{"formula": "MgBe₂H₆", "sg": "C2/c", "xc": "r2SCAN", "first-stage gravimetric H₂ release capacity [%]": 8.33}
{"formula": "CsRbNiIrO₆", "sg": "R3̄m", "xc": "r2SCAN", "average volume per atom [Å^3/atom]": 14.3}
{"formula": "Cu₂Cr₂GeO₆", "sg": "C2/m", "xc": "r2SCAN+U", "average volume per atom [Å^3/atom]": 11.7}
{"formula": "Cr2SnTe5", "sg": "P3", "xc": "r2SCAN+rVV10", "density ρ [g/cm³]": 6.35, "formation energy with respect to competing phases [meV atom⁻¹]": 22, "cohesive energy [eV atom⁻¹]": 3.27, "DOS at E_F [per eV per atom]": 0.37}